DFT results

Q: What does r²SCAN give for diffusion of the Si self-interstitial along the coincidence interface of tetragonal MoSi2(110) with N-terminated wurtzite AlN(000-1) (matched at 4:9 surface cells, rotated by 0.1°, AlN strained by -2.8% and -3.1%) (remark: this method missed its lab check; an idealized interface)?
A: The migration barrier in the easiest direction minus the bulk's, plus the segregation energy is -3.84 eV.